{"compound": "uncovered (111) face of rhodium", "system": "C atom (bonded to H and 2 C, and to Rh of the surface; one of 3 alike) of intact adsorbed pyridine, coverage = 1.01/nm2", "method": "r2SCAN on r2SCAN+rVV10 geometries", "ground-state Bader charge of C [e]": -0.09, "C Bader charge (core-hole state, incl. hole charge) [e]": -1.20, "core-hole-induced increase in the adsorbate's Bader electron count (overestimates CT)": 0.85, "spread of the C 1s initial-state shifts across like atoms (highest minus lowest) [eV]": 0.08}
{"compound": "Ba-substituted polar orthorhombic HfO2 with Ba on 3.12% of cation sites and 1.56% of the O sites vacant to compensate it", "system": "uniform switching with polar-spacer interchange, (111) film, ε_biax = -2%, one quasirandom Hf31BaO63 cell", "method": "r2SCAN+rVV10", "transition-state cell volume normalised by the number of cation sites [Å3]": 33.67, "calculated VBM–CBM gap (at the transition state) [eV]": 4.62}